Calculated properties

According to DD-PBE0 on HSE06 geometries, a S–Ge defect pair (S_O–Ge_Si) in α-quartz silica (charge -1, spin 1/2, about C1 symmetry, nucleus: O with 1 Si at 1.59 Å and 1 Ge at 1.81 Å, 1.81 Å from the atom with the most spin) (remark: a lower, rearranged state exists) has an isotropic ¹⁷O HFCC of -34.2 MHz, a ¹⁷O dipolar hyperfine coupling T (A∥ = a_iso + 2T) of -4.66 MHz, a C_Q(¹⁷O) of -5.70 MHz and a site spin magnetisation (Voronoi-cell integration) of 0.027 electrons.

According to PBEsol on HSE06 geometries, Al on Zr's site next to La on Hf's site in HfZrO4 (Pc) (polar orthorhombic phase, Hf and Zr in alternate (001) planes, charge -1, spin 1/2, about C1 symmetry, nucleus: O with 2 Hf at 2.04 to 2.14 Å and 1 Zr at 2.16 Å, 4.6 Å from the atom with the most spin) (remark: this charge is never the stable one) has an isotropic ¹⁷O HFCC of -3.53 MHz, a ¹⁷O dipolar hyperfine coupling T (A∥ = a_iso + 2T) of -7.32 MHz, a C_Q(¹⁷O) of 1.01 MHz and a site spin magnetisation (Voronoi-cell integration) of 0.046 electrons.

According to r2SCAN on HSE06 geometries, a Si–C defect pair (Si_Hf–C_O) in ferroelectric orthorhombic hafnium oxide (charge +1, spin 1/2, on the O site with 4 Hf at a mean 2.18 Å, about C1 symmetry, nucleus: O with 3 Hf at 2.07 to 2.13 Å, 2.67 Å from the atom with the most spin) (remark: the electron may be partly the host's own; in a test radical the isotropic part was over 25% off the all-electron value) has an isotropic ¹⁷O HFCC of -22.4 MHz and a ¹⁷O dipolar hyperfine coupling T (A∥ = a_iso + 2T) of -5.19 MHz.

At the PBEsol on HSE06 geometries level, a La–C defect pair (La_Al–C_Al) in α-alumina (R-3c) (charge 0, spin 1/2, about C1 symmetry, nucleus: O with 1 C at 1.34 Å and 2 Al at 1.90 to 2.05 Å, 1.34 Å from the atom with the most spin) shows an isotropic ¹⁷O HFCC of -32.7 MHz, a ¹⁷O dipolar hyperfine coupling T (A∥ = a_iso + 2T) of -13.0 MHz, a C_Q(¹⁷O) of -7.55 MHz and a site spin magnetisation (Voronoi-cell integration) of 0.072 electrons.

According to PBEsol on HSE06 geometries, a Sc–F defect pair (Sc_Mg–F_O) in periclase (magnesium oxide) (charge +1, spin 1/2, about C2v symmetry, nucleus: O with 5 Mg at 2.04 to 2.12 Å and 1 Sc at 2.16 Å, 2.16 Å from the atom with the most spin) has an isotropic ¹⁷O HFCC of -13.6 MHz, a ¹⁷O dipolar hyperfine coupling T (A∥ = a_iso + 2T) of -3.20 MHz, a C_Q(¹⁷O) of -0.40 MHz and a site spin magnetisation (Voronoi-cell integration) of 0.029 electrons.

At the PBEsol on HSE06 geometries level, an Y–Ta defect pair (Y_Zr–Ta_Zr) in monoclinic zirconia (charge -1, spin 1/2, about C1 symmetry, nucleus: O with 1 Zr at 2.01 Å, 1 Ta at 2.03 Å and 1 Y at 2.29 Å, 2.03 Å from the atom with the most spin) shows an isotropic ¹⁷O HFCC of 4.68 MHz, a ¹⁷O dipolar hyperfine coupling T (A∥ = a_iso + 2T) of -1.83 MHz, a C_Q(¹⁷O) of -1.52 MHz and a site spin magnetisation (Voronoi-cell integration) of 0.030 electrons.

At the PBEsol on HSE06 geometries level, a Zn–Al defect pair (Zn_Ga–Al_Ga) in monoclinic gallium oxide (charge +1, spin 1, on the Ga site with 4 O at a mean 1.84 Å and the Ga site with 6 O at a mean 2.00 Å, about C1 symmetry, nucleus: O with 1 Ga at 1.92 Å, 1 Al at 1.97 Å and 1 Zn at 2.02 Å, with the most spin) shows an isotropic ¹⁷O HFCC of -17.1 MHz, a ¹⁷O dipolar hyperfine coupling T (A∥ = a_iso + 2T) of -40.6 MHz, a C_Q(¹⁷O) of -5.38 MHz and a site spin magnetisation (Voronoi-cell integration) of 0.525 electrons.

At the DD-PBE0 on HSE06 geometries level, Os incorporated on the Ti sublattice in tetragonal strontium titanate (charge +1, spin 3/2, about C1 symmetry, nucleus: O with 1 Os at 1.93 Å, 1 Ti at 2.05 Å and 2 Sr at 2.66 to 2.76 Å, 1.93 Å from the atom with the most spin, mean of 2 alike) (remark: some of the distortion may be the host's own) shows an isotropic ¹⁷O HFCC of -2.33 MHz, a ¹⁷O dipolar hyperfine coupling T (A∥ = a_iso + 2T) of 4.36 MHz, a C_Q(¹⁷O) of -3.99 MHz and a site spin magnetisation (Voronoi-cell integration) of 0.164 electrons.

According to r2SCAN on HSE06 geometries, As on Ge's site next to interstitial H in rutile GeO2 (P42/mnm) (charge +1, spin 1/2, about C1 symmetry, nucleus: O with 1 H at 0.99 Å, 2 Ge at 1.95 to 1.98 Å and 1 As at 2.21 Å, 2.21 Å from the atom with the most spin) (remark: this charge is never the stable one; in a test radical the isotropic part was over 25% off the all-electron value) has an isotropic ¹⁷O HFCC of -84.2 MHz and a ¹⁷O dipolar hyperfine coupling T (A∥ = a_iso + 2T) of -15.3 MHz.

At the DFT-HSE06 level, Pd incorporated on the Ti sublattice in rutile titanium dioxide (charge -2, spin 1, about D2h symmetry, nucleus: O with 3 Ti at 1.95 to 1.96 Å, 4.55 Å from the atom with the most spin, mean of 2 alike) shows an isotropic ¹⁷O HFCC of -0.80 MHz, a ¹⁷O dipolar hyperfine coupling T (A∥ = a_iso + 2T) of -0.42 MHz, a C_Q(¹⁷O) of 1.49 MHz, an asymmetry parameter of the electric-field-gradient (EFG) tensor of 0.50 and a site spin magnetisation (Voronoi-cell integration) of 0.004 electrons.

At the PBEsol on HSE06 geometries level, La incorporated on the Hf sublattice in hafnon (hafnium silicate) (charge +1, spin 1, about C1 symmetry, nucleus: O with 1 Si at 1.60 Å, 1 Hf at 2.12 Å and 1 La at 2.44 Å, 2.41 Å from the atom with the most spin) (remark: the defect's images may have set the spin's place) shows an isotropic ¹⁷O HFCC of -1.48 MHz, a ¹⁷O dipolar hyperfine coupling T (A∥ = a_iso + 2T) of -9.07 MHz, a C_Q(¹⁷O) of 3.49 MHz and a site spin magnetisation (Voronoi-cell integration) of 0.109 electrons.